Simulation summary

Formula & Space group & Method & Static refractive index n(0) & High-frequency dielectric constant ε∞ & Refractive index at a wavelength of 589 nm & Long-wavelength birefringence & Δn at 589 nm & E_onset (direct absorption, α = 1/μm) [eV] \\
\hline
Fe10O11F9 & P1 & r2SCAN+U shifted to the HSE06 gap & 2.50 & 6.23 & 2.08 & 0.858 & 0.293 & 1.03 \\
LaNiTeO6 & C2 & r2SCAN+U shifted to the HSE06 gap & 2.06 & 4.23 & 2.17 & 0.235 & 0.313 & 2.54 \\